When Sr on Zr's site next to a vacancy of O in monoclinic ZrO2 in P21/c (charge 0, on the O site with 3 Zr at 2.05 to 2.16 Å, atom: Zr with 6 O at 2.04 to 2.16 Å, 2.3 Å from the defect) is calculated with DFT (r2SCAN), the Bader charge of Zr (ground state) is 2.61 e and the change in the Bader charge of Zr (from the perfect crystal) is -0.05 e.